First-principles data

According to r2SCAN + transition-state theory with r2SCAN vibrations, Os2Al3 in I4/mmm (stoichiometric compound) (remark: this method missed its lab check on diffusion in compounds; a lower path may exist; uses lower magnetic states in which it wasn't relaxed) has an Arrhenius activation energy of the basal-plane mass-transport diffusion coefficient of Os (not the tracer coefficient) at 300 °C of 4.39 eV, a log10 D of Os (D in cm²/s, net transport, not tracer) at 100 °C, perpendicular to the c axis of -62.0, a log10 D of Os (D in cm²/s, net transport, not tracer) at 300 °C, perpendicular to the c axis of -41.3, a log10 D of Os (D in cm²/s, net transport, not tracer) at 400 °C, perpendicular to the c axis of -35.6, a basal-plane Arrhenius prefactor of the net-transport diffusivity of Os, not tracer of 0.002 cm²/s and an activation volume for net-transport (non-tracer) diffusion of Os in the basal plane of 0.95 atomic volumes.